Computed values

formula	space group	case	method	remark	result	observed
RbGeVCl$_6$(11-20) surface	#149	6.5 Å thin film	DFT (LDA)	-	calculated band gap 0.49 eV	-
MgCa$_7$C$_{16}$	#69	-	hybrid DFT (HSE06)	-	volume 16.8 Å³/atom	-
Ni$_4$Co$_2$PdPt$_5$	#44	-	DFT-PBEsol	-	net magnetic moment 0.73 μB/atom	-
La2GeI2	P-3m1	sheet, 2 layers	r2SCAN+D3(BJ)	-	calculated smallest direct gap 0.621 eV	-
MgZn3S4	P3m1	P substituting for S (site 7 of 8), 1 in 24	DFT (r2SCAN)	-	lattice constant a 3.848 Å; lattice constant c 25.45 Å; mean distance from the doped site to its 4 nearest neighbours 2.495 Å; change in volume per atom 0.455 %	-
ZnAgAu$_2$(11-20) surface	#166	8.6 Å thin film	hybrid DFT (HSE06)	-	work function 4.31 eV	-
ZnSrSb$_2$	#129	-	DFT-PBEsol	doubtful	density of states within about 0.4 eV of the Fermi level 0.184 states/eV per atom	-
Cu$_3$Pd(100) surface	#139	3.7 Å thin film	hybrid DFT (HSE06)	-	calculated band gap 0.00 eV	bulk Cu3Pd (Fm-3m): band gap = 0 eV (a metal, no gap)
PdMnP	#157	neutral vacancy on the phosphorus sublattice (9-fold site), 27-atom simulation cell	HISS	-	density of states within about 0.4 eV of the Fermi level 0.284 states/eV per atom; spin polarisation near the Fermi level 6.94 %; net spin moment of the cell 35.2 μB; largest spin moment on one atom 4.085 μB	-
Bi$_2$Pt$_2$HfMg(110) surface	#122	6.8 Å thin film	hybrid DFT (HSE06)	-	density of states within about 0.2 eV of the Fermi level 0.188 states/eV per atom	-
In$_3$Pd$_2$	#164	iron on the palladium site, sublattice concentration 1/12	MACE-MPA-0 (machine-learned potential)	-	substitution energy 1.84 eV	-
PbLaO$_2$Cl(001) surface	#11	15.8 Å thin film	DFT (r2SCAN)	-	electron affinity 1.89 eV	-